First-principles data

At the GGA-PBE level, a Cd substitutional on In (site 3 of 5) in orthorhombic In8 La3 Pb1 (space group Pmmm) (6.25% Cd) (remark: doubtful) shows a mean density of states in a window of roughly ±0.4 eV centred on EF of 0.519 states/eV per atom.
At the GGA-PBEsol level, orthorhombic ordered Sc₀.₅In₀.₂₅Al₀.₁₂₅Ga₀.₁₂₅N (space group Fmm2) shows an atomic volume of 11.0 Å³ per atom.
At the SevenNet-l3i5+D3(BJ) (machine-learned potential) level, a neutral Sr vacancy in tausonite (SrTiO₃) (40-atom cell, from the pure elements) shows a defect formation energy of 8.84 eV.
At the TPSS level, Al2In2Sb3N (space group Cmm2) shows a mixing enthalpy with respect to P-43m In₄Sb₃N and P-43m Al₄Sb₃N of -24.16 meV/atom.
At the r2SCAN meta-GGA level, a thin film exposing the (001) face of Hg (about 8 Å thick) shows an ionization energy of 5.43 eV.
At the PBEsol+D3(BJ) level, a (0 0 1) slab of tetragonal C1 Zn2 (space group P4₂/mnm) (4.9 Å film) (remark: doubtful: it includes the strain energy of another functional's geometry) shows a surface energy γ of 2.24 J m⁻².
According to HSE06@PBE, a thin film exposing the (110) face of Hg1 Te1 (about 12 Å thick, with Se for the outermost Te) has a calculated energy gap of 0.72 eV.
At the GGA-PBE level, a neutral Se vacancy in a sheet of ordered SnS₁.₅Se₀.₅ (36-atom cell) shows an ionization energy of 5.82 eV.